DFT results

When CdGeTeO6 (P-31c) is calculated with DFT (r2SCAN), the ΔH_f is -1.44 eV atom⁻¹.